Calculated properties

With LAK on r²SCAN geometries, we obtain for a Zn atom (bonded to 4 O; to 5 O without the defect; 3.27 Å from the defect) at interstitial H (charge +1; as a hydroxyl; nearest metals Ga at 2.4 Å, Ga at 2.6 Å, Zn at 2.6 Å, Zn at 2.6 Å and Zn at 2.6 Å) in amorphous Ga-Zn oxide (Ga:Zn = 1:1) (remark: such values missed their lab check; a learned potential made the glass; includes a lasting rearrangement of the glass) a quadrupole coupling C_Q of ⁶⁷Zn of -22.0 MHz.
With r²SCAN+rVV10, we obtain for Pᵢ in zinc blende GaSb a distance from the P atom to its nearest neighbour, Ga (charge +1) of 2.25 Å, a distance from the P atom to its nearest neighbour, Ga (charge 0) of 2.28 Å and a distance from the P atom to its nearest neighbour, Ga (charge -1) of 2.23 Å.
Calculations on an O atom (neighbours Zn at 1.90 Å (which has 4 O), Zn at 1.92 Å (4 O), Zn at 2.01 Å (4 O), In at 2.36 Å (6 O); H at 2.27 Å; 2.27 Å from the defect) at interstitial H (charge -1; as H on metal; nearest metals Zn at 1.6 Å, Zn at 1.7 Å, In at 2.7 Å, Zn at 2.7 Å and In at 2.8 Å) in amorphous In-Zn oxide (In:Zn = 1:3) with HSE06 on r²SCAN geometries (remark: such values missed their lab check; a learned potential made the glass; usually not the lowest form at this charge) yield a quadrupole coupling C_Q of ¹⁷O of 3.15 MHz and a field-gradient asymmetry η of 0.43.
With r²SCAN, we obtain for a-InGaZnO (In:Ga:Zn = 5:1:3) with one O atom replaced by N (charge 0, with N bonded to Ga at 1.90 Å, In at 2.15 Å, In at 2.17 Å, In at 2.42 Å) (remark: a learned potential made the glass) a Bader charge of that N of -1.23 e.